DFT results

triclinic MgCd₄S₃Se₂ in P1, neutral Mg_Cd center (next to 3 S and 1 Se), 30 atoms per supercell, pure elements as reference by r2SCAN => defect formation enthalpy ΔHf -1.57 eV
tetragonal CaPbTi₂O₆ (calcium lead titanium oxide) in P4mm, neutral Ca_Ti center (site 2 of 2), 40 atoms per supercell, pure elements as reference by PET-OMat-S (machine-learned potential) (remark: doubtful: it relaxed to a cell whose proportions differ from the given one's by over 8%) => defect formation enthalpy ΔHf 5.40 eV
WRh5 in Amm2, neutral Rh vacancy (site 2 of 5), 36-atom cell, W-rich by r2SCAN => defect formation enthalpy ΔHf 1.78 eV
tetragonal Sr₂Ti₂O₅ (strontium titanium oxide) in P4/mmm, neutral v_Ti center, 36 atoms per supercell, pure elements as reference by r2SCAN => defect formation enthalpy ΔHf 3.33 eV
PtPdAgGa in P4mm, neutral Pt-on-Pd antisite, 32-atom cell, from the pure elements by HSE06 (remark: doubtful: it includes the strain energy of another functional's geometry) => defect formation enthalpy ΔHf 0.11 eV
trigonal HfOsP (hafnium osmium phosphide) in P31m, neutral v_P center (next to 3 Hf and 6 Os), 27 atoms per supercell, pure elements as reference by MS-B86bl (remark: doubtful: it includes the strain energy of another functional's geometry) => defect formation enthalpy ΔHf 1.14 eV
monoclinic CdZn₄S₂Te₃ in Cm, neutral v_S center (next to 4 Zn), 30 atoms per supercell, pure elements as reference by MS-B86bl (remark: doubtful: it includes the strain energy of another functional's geometry) => defect formation enthalpy ΔHf 2.65 eV
TaNbAsP in Cc, neutral Nb vacancy (site 1 of 2), 32-atom cell, from the pure elements by r2SCAN => defect formation enthalpy ΔHf 4.14 eV